{"compound": "Mn2RuC6N6", "space_group": "P-31m", "method": "MACE-MPA-0 (machine-learned potential)", "ΔEf [eV per atom]": 0.06}
{"compound": "MgVIr4Ga2", "space_group": "P4/mmm", "method": "MACE-MPA-0 (machine-learned potential)", "ΔEf [eV per atom]": -0.46}
{"compound": "HgSnZn2Te4", "space_group": "C2/m", "method": "N12", "remark": "doubtful: it includes the strain energy of another functional's geometry", "ΔEf [eV per atom]": -0.13}
{"compound": "Ni2CoGe", "space_group": "F-43m", "method": "RPA@PBEsol", "remark": "doubtful: it includes the strain energy of another functional's geometry", "ΔEf [eV per atom]": -0.09}